Al6Ag (I4/mmm, #139), neutral aluminum-site vacancy (V_Al) (site 3 of 3), 35-atom host supercell by DFT-PBEsol → DOS near E_F (about ±0.4 eV) 0.344 states/eV per atom
InGaSTe (R3m), sheet, 1 layer by HISS → calculated lowest direct bandgap 2.717 eV, directionally averaged hole effective mass (harmonic mean) 0.204 m₀
MnPtNi2 (P4/mmm), neutral Mn-on-Pt antisite, 32-atom cell by DFT-r2SCAN → DOS near E_F (about ±0.4 eV) 0.650 states/eV per atom, spin polarization near E_F -21.36 %, cell spin magnetic moment 47.38 μB, largest atomic spin magnetic moment 3.797 μB
Ag2AuPt(11-20) surface (P-6m2, #187), slab thickness = 4.2 Å by MS-PBEl (remark: doubtful) → DOS near E_F (about ±0.2 eV) 0.607 states/eV per atom
Ti5GaSi2 (I4/mcm), neutral Ga-on-Ti antisite (11-fold site), 32-atom cell, from the pure elements by DFT-r2SCAN → defect formation enthalpy ΔH_f 1.22 eV
CuYSi (P63/mmc, #194) by r2SCAN-L → DOS near E_F (about ±0.4 eV) 0.438 states/eV per atom
SrLi2AsH(100) surface (Cmcm, #63), slab thickness = 6.3 Å by DFT-r2SCAN → surface energy γ 0.74 J/m2
Pt6Ge3Si (Amm2), (010) surface, 7.0 Å film by DFT-HSE06 → E_vac − E_F 4.93 eV